Simulation summary

Q: What does DFT-r2SCAN give for orthorhombic Y2TiO5 (space group Pnma, no. 62) (temperature: 1500, phases: crystal)?
A: The mean atomic volume of the crystalline phase from first-principles MD at 1500 K is 14.00 Å3/atom.